Simulation summary

We ran PET-OMat-S (machine-learned potential) on Ta2Mo3Co3 (Amm2) and found that its volume per atom is 14.5 Å³/atom.
We ran PBEsol on ordered Hf0.5Ti0.5CuGe (Cmmm) and found that its mass per unit volume is 9.233 g/cm^3, its average nearest-neighbor distance ⟨dNN⟩ is 2.552 Å, its unit-cell parameter a is 5.208 Å, its b is 13.22 Å and its cell length c is 5.211 Å.
We ran PBEsol on LaLuAl2O6 (Fm-3m) and found that its unit-cell parameter a is 7.435 Å, its mass per unit volume is 7.497 g/cm^3 and its average nearest-neighbor distance ⟨dNN⟩ is 2.013 Å.
When ordered Ba0.5Ca0.5Hf0.5Ti0.5O3 (F-43m) is calculated with PBE, the E_f is -3.19 eV/atom.
We ran LDA on InSbSe2Te (R3m) and found that its theoretical energy band gap is 0.22 eV.
When TaAs (I41md) (biaxially strained by -2.25% in the (001) plane) is calculated with PBE (remark: doubtful), the energy difference ΔE with respect to the unstrained lattice is 17.57 meV per atom.
We ran r²SCAN+D3(BJ) on Ag6InSn (P4/mmm) and found that its volume per atom is 18.2 Å³/atom.
When NaSr2OsS6 (Fm-3m) (at a pressure of 6 GPa) is calculated with r2SCAN, the theoretical energy band gap is 0.00 eV.